spinel CdIn2O4, under 4 GPa | r2SCAN meta-GGA (remark: doubtful) | directional harmonic mean hole mass ⟨1/mh*⟩⁻¹: 1.719 m_e
AgNCO (R3m), on the lattice of NaNCO | OFR2 | directional harmonic mean hole mass ⟨1/mh*⟩⁻¹: 1.070 m_e
AsCu3Se3 (R3c) | r2SCAN meta-GGA | directional harmonic mean hole mass ⟨1/mh*⟩⁻¹: 0.867 m_e
As2SSe2 (R-3m), -1.2% uniaxial strain along [11-20] | rev-vdW-DF2 | directional harmonic mean hole mass ⟨1/mh*⟩⁻¹: 0.218 m_e | strain-induced change in total energy: 1.039 meV atom⁻¹ | uniaxial stress (+ tensile, − compressive): -1.233 GPa
barium uranium lead oxide Ba2UPbO6 (Fm-3m) | r2SCAN meta-GGA | directional harmonic mean hole mass ⟨1/mh*⟩⁻¹: 1.847 m_e
C4H5N3O5 (P-1), (001)-plane biaxial strain: -2.4% | HSE06+D3(BJ) (remark: doubtful) | directional harmonic mean hole mass ⟨1/mh*⟩⁻¹: 4.183 m_e
ZnWSe4 (Cc) | AK13 | directional harmonic mean hole mass ⟨1/mh*⟩⁻¹: 0.752 m_e
F (I4/m), under 4 GPa | rev-vdW-DF2 | directional harmonic mean hole mass ⟨1/mh*⟩⁻¹: 3.938 m_e
2H delafossite CuO2Y, (10-10)-plane biaxial strain: -1.2% | LAK (remark: doubtful) | directional harmonic mean hole mass ⟨1/mh*⟩⁻¹: 3.602 m_e
Sn2ZrPbO6 (P4mm), at 7.5 GPa | r2SCAN meta-GGA (remark: doubtful) | directional harmonic mean hole mass ⟨1/mh*⟩⁻¹: 0.717 m_e
strontium zirconium tin oxide Sr4Zr3SnO12 (P4/mmm), under 2 GPa | DFT (PBEsol) | directional harmonic mean hole mass ⟨1/mh*⟩⁻¹: 1.316 m_e
mercury iodide HgI (I4/mmm) | rev-vdW-DF2 | directional harmonic mean hole mass ⟨1/mh*⟩⁻¹: 0.548 m_e